Computed values

With PBEsol, we obtain for VIrGa (P6̄2m) a bulk modulus of 234 GPa.
With optB88-vdW, we obtain for a (112̄0)-oriented Ir₃Co surface (P6̄m2) (5.4 Å slab) a magnetic moment of 0.50 μ_B/atom.